Calculated properties

ordered Mg$_{0.5}$Zn$_{0.5}$O in Pmc2$_{1}$, #26, interstitial Cu (Cu$_{i}$), alloy with an ordered atomic arrangement; DD-RSH-CAM; nearest-neighbor Cu-O distance (charge state +3) 1.96 Å; nearest-neighbor Cu-O distance (charge state +2) 1.99 Å; nearest-neighbor Cu-O distance (charge state +1) 1.81 Å